DFT results

YGa6AlN8 (space group P-42m), neutral nitrogen vacancy (VN) (next to 3 Ga and 1 Y), 32-atom cell by r2SCAN -> calculated widest gap near the Fermi level 1.089 eV, calculated gap between filled and empty levels 0.000 eV
Ca6HfSe5S3 (space group Fmm2) by HSE06 -> volume 26.2 Å³ per atom
AgZnGa (space group P3m1) by PBEsol (remark: without LO-TO splitting) -> top optical phonon 194 cm⁻¹
Se2S (space group P21), selenium-site chlorine (ClSe) (site 2 of 2), 1 in 24 by evGW0@r2SCAN -> calculated widest gap near the Fermi level 1.342 eV, calculated gap between filled and empty levels 1.267 eV
Mg4NbSbAs6 (space group Cm) by HLE17 -> calculated band gap 0.30 eV
(101)-oriented MoFe4 surface (space group I4/m), 7.9 Å film by r2SCAN+rVV10 (remark: doubtful: it includes the strain energy of another functional's geometry) -> surface energy 3.17 J/m²
K2P2O5F2 (space group C2/c) by PBE0 -> calculated widest gap near the Fermi level 7.702 eV, calculated gap between filled and empty levels 7.702 eV
ZnHg7Se4Te4 (space group P3m1) by PET-OMAD-S+D3(BJ) (machine-learned potential) -> highest zone-centre vibration of the computed cell 190.4 cm⁻¹, energy of mixing from Zn2SeTe and Hg2SeTe in the P3m1 structure 7.201 meV/atom
SrCa5S6 (space group C2/m) by HSE06 -> lattice constant a 7.053 Å, lattice constant b 12.22 Å, lattice constant c 7.051 Å, density 2.786 g/cm³, mean distance to the nearest neighbour 2.838 Å, β of the conventional cell 109.5 °
(001)-oriented ZrCo4P2 surface (space group P42/mnm), 7.0 Å film by HSE06 (remark: doubtful: it includes the strain energy of another functional's geometry) -> surface energy 2.02 J/m²
MgZn2S3 (space group I-4m2) by AM05 -> calculated band gap 2.70 eV
TiTaMo4 (space group Cmmm) by HSE06 -> calculated band gap 0.00 eV
Sr2RuFeO6 (space group C2/m), neutral strontium vacancy (VSr), 40-atom cell by PBEsol (remark: doubtful: the moment doesn't fit the electron count, so bands are partly filled on this k-mesh) -> density of states within about 0.4 eV of the Fermi level 0.456 states/eV per atom, spin polarisation near the Fermi level 30.86 %, net spin moment of the cell 16.68 μB, largest spin moment on one atom 3.223 μB
Na3NbSe4 (space group I-43m), neutral niobium on the sodium site (NbNa), 32-atom cell, from the pure elements by PBEsol -> defect formation energy 2.67 eV
HfCuGe2 (space group P4/nmm), (101) surface, 6.9 Å film by HSE06 -> work function 5.00 eV
Hf5NbN6 (space group R32), hafnium-site vanadium (site 2 of 2), 1 in 20 by PBEsol -> density of states within about 0.4 eV of the Fermi level 0.300 states/eV per atom
KPbP (space group P63mc), C substituting for P, 12.5% C by MS-PBEl -> net spin moment of the cell 0.997 μB, largest spin moment on one atom 0.276 μB
ScCuSe2 (space group P3m1), selenium-site antimony (SbSe) (3-fold site), 1 in 18 by r2SCAN -> lattice constant a 3.942 Å, lattice constant c 6.285 Å, mean distance from the doped site to its 3 nearest neighbours 2.489 Å, change in volume per atom 1.145 %
Ru2Al3 (space group I4/mmm), Ti substituting for Ru, 1 in 10 by v2-sregTM -> density of states within about 0.4 eV of the Fermi level 0.287 states/eV per atom
Ba2CaAl2As4 (space group P-1), Hg substituting for Al, 1 in 8 by HSE06 -> calculated widest gap near the Fermi level 0.614 eV, calculated gap between filled and empty levels 0.000 eV
In2PSb (space group I-42d) by HSE06 -> volume 30.0 Å³ per atom
HfVPd3Te10 (space group P1), neutral tellurium vacancy (Vac_{Te}) (site 9 of 10), 30-atom cell by mTASK -> density of states within about 0.4 eV of the Fermi level 0.422 states/eV per atom, spin polarisation near the Fermi level 8.64 %, net spin moment of the cell 2.806 μB, largest spin moment on one atom 2.233 μB
NbW2AlN4 (space group P3m1) by r2SCAN -> density of states within about 0.2 eV of the Fermi level 0.381 states/eV per atom
double perovskite Ba2MgUO6, magnesium-site lead (PbMg), 1 in 4 by TASK (remark: doubtful) -> calculated widest gap near the Fermi level 0.955 eV